Simulation summary

- Zr2BrCl3I4 in P1: HSE06+D3 volume 38 A^3/atom